DFT results

With PBEsol, we obtain for Pt2Pd3 in I4/mmm (+1% biaxial strain in the (110) plane) a theoretical E_gap of 0.0 eV.
Calculations on FrK4Br5 in Immm (+1.2% strain applied along the [010] axis) with r2SCAN (remark: without LO-TO splitting) yield a highest phonon wavenumber at q = 0 (without LO–TO splitting) of 141 cm-1.
Calculations on ordered Cd0.25Zn0.75Te in R3m (+3% strain applied along the [11-20] axis) with SevenNet-l3i5 (machine-learned potential) yield a V/N of 32 Å³/atom.
With HSE06, we obtain for LiTlCl2 in Cmcm a transverse wave speed c_T in a polycrystalline solid of 1.316 km s⁻¹ and a Debye temperature from elastic wave velocities of 147.6 K.
With PET-OMat-S (machine-learned potential), we obtain for FeCu4S4 in I-42m a lowest optical-branch frequency at the BZ center (negative for an imaginary mode) of 76.79 cm-1.
With HSE06, we obtain for Ti2VWN2 in P4mm a V/N of 12 Å³/atom.
With r2SCAN, we obtain for Pb3CdS2Se2 in R3m a reciprocal of the direction-averaged inverse hole effective mass of 0.299 m_e.
Calculations on SrZnAsI in R-3m with HSE06+D3(BJ) yield a formation energy of -1.3 eV atom⁻¹.
Calculations on Zn5S3Te2 in C2 (+3% uniaxial strain along [010], other dimensions held) with r2SCAN yield a lowest optical-branch frequency at the BZ center (negative for an imaginary mode) of 76.05 cm-1.
With r2SCAN+SOC, we obtain for Ir2MnGa in P4/mmm (fixed Ir2ZnGa cell) a magnetization M of 1.1 μB per atom.
Calculations on InB4P3As2 in R3m (external pressure of 1.5 GPa) with PBEsol yield a lowest optical-branch frequency at the BZ center (negative for an imaginary mode) of 26.04 cm-1.
With HSE06, we obtain for Sn5Ge2Pb3 in Imm2 a theoretical E_gap of 0.0 eV.
Calculations on Pb2TiF8 in C2/m with vdW-DF-cx (remark: doubtful) yield a CBM effective mass of 4.72 m_e.
Calculations on MgAg2PbS4 in P-42m with PBEsol yield a formation energy of -0.4 eV atom⁻¹.
With HSE06, we obtain for NiSnF6 in R-3 (-3% strain applied along the [0001] axis) a mean strain normal to the load axis of 1.578 %.
Calculations on Zr3W2 in I4/mmm with AM05 (remark: doubtful: it includes the strain energy of another functional's geometry) yield a formation energy of 0.2 eV atom⁻¹.